## a-Si:H (10% H, H12Si108 cell), reaction Si-Si + NH3 → Si-NH2 + H-Si of one molecule with one Si-Si bond, one 2.49 Å Si–Si′ bond selected for low TS energy, attacked Si with 4 Si nearest neighbors, leaving Si′ with 4, ∠Si–Si′–Si = 82°, 111°, 132° from this bond
r²SCAN on r²SCAN+rVV10 geometries results
remark: not checked against measurements; a learned potential made the glass; some cells of the glass have a lower form
energy of the molecule beside the bond before it reacts (relative to the free gas and the empty glass): 0.31 eV

## amorphous HfO2 with 6.7 OH per 100 Å² of surface, acetic acid adsorbed, in-plane cell area 1.19 nm², pressure of the gas 10 Pa
transition-state theory on optB88-vdW//r²SCAN+rVV10 results
remark: not checked against measurements; one patch of a glass that a learned potential made
log10 of the equilibrium fractional coverage by the intact molecule, ignoring reactions (250 °C): -1.3

## bare Ru(0001) versus amorphous Al2O3 with 7.2 F per nm², initial uptake of RuO4 with no inhibitor, p_precursor = 10 Pa
transition-state theory on optB88-vdW//r²SCAN+rVV10 (no better than guessing on published processes) results
remark: r2SCAN+rVV10 missed its lab check on sticking probabilities; first steps on ideal surfaces, not a film's selectivity; one patch of a glass that a learned potential made; the limits are for a further step that takes 1 s or no time; the slab has a lower form; this approach missed its lab check on selectivity; uptake on Ru(0001) may be too high
lower limit of log10 of the uptake rate on Ru(0001) over that on fluorinated Al2O3 (150 °C): 6.9
lower limit of log10 of the uptake rate on Ru(0001) over that on fluorinated Al2O3 (250 °C): 6.4
lower limit of log10 of the uptake rate on Ru(0001) over that on fluorinated Al2O3 (350 °C): 6.0
upper limit of log10 of the uptake rate on Ru(0001) over that on fluorinated Al2O3 (150 °C): 16.2
upper limit of log10 of the uptake rate on Ru(0001) over that on fluorinated Al2O3 (250 °C): 16.4
upper limit of log10 of the uptake rate on Ru(0001) over that on fluorinated Al2O3 (350 °C): 16.4

## SnO2 (P42/mnm) with Ce on 4.17% of the Sn sites (1.1×10²¹ cm⁻³), periodic array of neutral dopants, at the undoped r2SCAN lattice, no spin-orbit coupling
HSE06 on r²SCAN geometries results
remark: not checked against measurements
shift of the valence band edge on doping (aligned at the host's cores): -0.005 eV
spectral weight kept by the valence band edge: 98 %
share of the valence band edge on Ce: 0.0 %
shift of the conduction band edge on doping (aligned at the host's cores): 0.251 eV
spectral weight kept by the conduction band edge: 90 %
share of the conduction band edge on Ce: 0.4 %

## Si (space group Fd-3m), in tension along [111], other stresses relaxed
RPBE results
remark: the same calculation in r2SCAN missed its lab check
ideal tensile strength (first peak of the true stress): 18.4 GPa

## splitting of Co(CO)(NO)* into Co(CO)* + NO* on the mixed cobalt/silicon-terminated CoSi2(110) surface
RPBE//rev-vdW-DF2 results
activation barrier from the adsorbed reactant: 0.08 eV

## amorphous In2O3, O atom (bonded to 3 In; 3.32 Å from the defect) at an O vacancy holding one H (charge +1; as H on metal; the missing O was bonded to 3 In; nearest metals In at 1.6 Å, In at 2.2 Å, In at 2.4 Å, In at 3.1 Å and In at 3.8 Å)
DFT (r2SCAN) results
remark: such values missed their lab check; a learned potential made the glass; includes a lasting rearrangement of the glass
quadrupole coupling C_Q of ¹⁷O: 5.23 MHz
field-gradient asymmetry η: 0.58

## reaction CFBrI2(g) + e⁻ → CBrI2⁻(g) + F(g)
PBE0-D3(BJ)//ωB97X-D3(BJ) results
remark: not checked against measurements
thermochemical threshold energy at 0 K: 1.88 eV

## bare Ge(100), with buckled dimers (p(2×2)), reaction SiH4 → SiH3* + H*, 1.28 nm² cell, gas at 10 Pa
transition-state theory on rev-vdW-DF2//r²SCAN+rVV10 results
remark: this method missed its lab check on sticking probabilities; a lower path may exist; the product can fall back, so it assumes a further step that takes 1 s
log10 of the net rate per site in s⁻¹, ignoring competing reactions (150 °C): -2.6
log10 of the net rate per site in s⁻¹, ignoring competing reactions (250 °C): -1.7
log10 of the net rate per site in s⁻¹, ignoring competing reactions (350 °C): -1.5
log10 of the net rate per site in s⁻¹, ignoring competing reactions (450 °C): -2.5

## gas-phase reaction TeH(tBu) → TeH2 + Me2C=CH2
r²SCAN-D4//PBE0-D3(BJ) results
remark: not checked against measurements
activation enthalpy at 298 K (one step): 156.4 kJ/mol

## non-crystalline InGaZnO4 formed by cooling at 3 kelvin per picosecond, Ga atom (with a share of the trapped electrons; neighbours O at 1.88 and 1.88 Å; nearest metal Zn at 2.49 Å; 1.68 Å from the defect) at an O vacancy (charge 0; the missing O was bonded to 1 In, 1 Ga and 2 Zn; nearest metals Ga at 1.7 Å, Zn at 1.7 Å, In at 2.6 Å, Zn at 2.8 Å and Ga at 3.7 Å)
LAK on r²SCAN geometries results
remark: such values missed their lab check; a learned potential made the glass
quadrupole coupling C_Q of ⁷¹Ga: 49.2 MHz
field-gradient asymmetry η: 0.68

## aqueous process yielding the trigonal-bipyramidal anion [ZrF2(OH)3]⁻ from the octahedral anion [ZrF2(OH)3(H2O)]⁻ (singlet reactant and product), water in the balanced reaction taken as liquid
r²SCAN-D4/SMD//B3LYP-D4 with no outer waters results
remark: not checked against measurements
standard Gibbs energy change at 25 °C: 5.5 kJ/mol

## aqueous cleavage of the Si-O bond of Si(OH)F2-OSiH3 (a cluster model of SiO2) by water (helped by NH4⁺), associative pathway, 3 additional explicit waters, etchant concentration 1 mol/L
ωB97M-V/C-PCM//B3LYP-D4 results
remark: this method missed its lab check; in ωB97M-V/SMD it lies below a neighboring minimum, so is no barrier from that side
Gibbs energy of the second transition state relative to the separated reactants (H transfer, 25 °C): 46.9 kJ/mol
Gibbs energy of the third transition state relative to the separated reactants (H transfer, 25 °C): 56.9 kJ/mol
Gibbs energy of the fourth transition state relative to the separated reactants (Si-O breaks, 25 °C): 57.8 kJ/mol

## polar orthorhombic (Pca21) ZrO2 with Ga on 3.12% of the cation sites and F on 1.56% of the anion sites, stress-free, one quasi-random Zr31GaO63F cell
DFT (r2SCAN) results
remark: not checked against measurements
Hill bulk modulus: 197 GPa
Hill shear modulus: 101 GPa

## *CH2CCH + *O → *CH2CC + *OH on Ir(211)
r²SCAN+rVV10//rev-vdW-DF2 results
remark: the same calculation in rev-vdW-DF2 missed its lab check
activation barrier from the separately adsorbed reactants: 1.94 eV

## splitting of CHCHCHCHCH* into CHCHCH* + C2H2* on the mixed nickel/silicon-terminated NiSi(111) surface
optB88-vdW//rev-vdW-DF2 results
remark: not checked against measurements
reaction energy (each species adsorbed separately): -0.62 eV